Computed values

Zr2HfAl4C6 (R-3m), neutral carbon vacancy (next to 3 Al and 3 Zr), 52-atom cell, chemical potentials of the pure elements by r2SCAN+SOC (remark: doubtful: it includes the strain energy of another functional's geometry) -> ΔEf 1.19 eV
GaInCdO4 (Cm), neutral cadmium vacancy, 28-atom cell, chemical potentials of the pure elements by HSE (remark: doubtful: it includes the strain energy of another functional's geometry) -> ΔEf 5.94 eV
BaAg2ZnF8 (P-1), neutral F interstitial, 36-atom cell, from the pure elements by GGA-PBEsol -> ΔEf -1.28 eV
monazite-type LaAsO4, neutral arsenic vacancy, 24-atom cell, chemical potentials of the pure elements by HSE -> ΔEf 7.84 eV
NbVFe2 (P4/mmm), neutral Nb vacancy, 32-atom cell, from the pure elements by r2SCAN+rVV10 (remark: doubtful: it includes the strain energy of another functional's geometry) -> ΔEf 3.18 eV
InZr4Te8 (R-3m), neutral tellurium self-interstitial, 26-atom cell, chemical potentials of the pure elements by PET-OMAD-S (machine-learned potential) -> ΔEf 1.07 eV
PdHfSi (P31m), neutral palladium-on-silicon antisite defect (next to 3 Hf and 6 Pd), 27-atom cell, chemical potentials of the pure elements by BEEF-vdW (remark: doubtful: it includes the strain energy of another functional's geometry) -> ΔEf 1.07 eV
InGa3Sb4 (R3m), neutral In vacancy (site 2 of 2), 48-atom cell, from the pure elements by SOGGA (remark: doubtful: it includes the strain energy of another functional's geometry) -> ΔEf 1.44 eV